Simulation summary

Within MACE-MPA-0 (machine-learned potential), CdSe (P42/mnm) (+2.4% shear strain between [110] and [001]) is found to have a total energy per atom referenced to zero strain of 0.623 meV/atom and a shearing stress (τ) of 0.264 GPa.
Within MS1, α-V2O5 (Pmmn) (+3% biaxial strain in the (100) plane) is found to have a total energy per atom referenced to zero strain of 6.847 meV/atom and an average in-plane stress (σ<sub>xx</sub> + σ<sub>yy</sub>)/2 (tensile > 0) of 2.709 GPa.
Sr<sub>2</sub>CaPbTe<sub>4</sub> (No. 10) (ε_[001] = +1%, uniaxial) was studied in MACE-MPA-0 (machine-learned potential), where its total energy per atom referenced to zero strain equals 0.545 meV/atom and its uniaxial tensile stress (negative in compression) equals 0.490 GPa.
In<sub>3</sub>Ga<sub>3</sub>P<sub>4</sub>Sb<sub>2</sub> (No. 156) (sheared by +3% between the [11-20] and [1-100] axes) was studied in r²SCAN, where its total energy per atom referenced to zero strain equals 2.741 meV/atom and its shearing stress (τ) equals 1.132 GPa.
Hf<sub>2</sub>N<sub>2</sub>S (No. 71) (uniaxial strain ∥ [010]: -3.6%, transverse dimensions constant) was studied in PET-OMat-S (machine-learned potential), where its total energy per atom referenced to zero strain equals 18.38 meV/atom and its uniaxial tensile stress (negative in compression) equals -10.16 GPa.
Within SCAN+rVV10, Li<sub>3</sub>SbS<sub>4</sub> (No. 215) (under biaxial strain of +1% in the (001) plane, other dimensions fixed) is found to have a total energy per atom referenced to zero strain of 0.841 meV/atom and an average in-plane stress (σ<sub>xx</sub> + σ<sub>yy</sub>)/2 (tensile > 0) of 0.845 GPa.
Ta3Sn (Pm-3n) (-1.5% uniaxial strain along [111]) was studied in PBEsol (remark: doubtful: a reported test of magnetic order or of stability may not show what is said of it), where its total energy per atom referenced to zero strain equals -1.387 meV/atom and its uniaxial tensile stress (negative in compression) equals 0.251 GPa.
chalcopyrite CuInS2 (I-42d) (+3% biaxial strain in the (001) plane) was studied in SOGGA, where its total energy per atom referenced to zero strain equals 7.473 meV/atom and its average in-plane stress (σ<sub>xx</sub> + σ<sub>yy</sub>)/2 (tensile > 0) equals 1.967 GPa.